Calculated properties

(100)-oriented Mn₃Ti₅ surface [P4/mmm, #123], outermost layer Ti₃Mn, subsurface Ti₂Mn₂ and, on the other side, outermost layer Ti₂Mn₂, subsurface Ti₃Mn by r2SCAN meta-GGA => average surface energy of the two slab faces 1.71 J/m2, mean direction-averaged surface stress (tensile positive) 2.3 N/m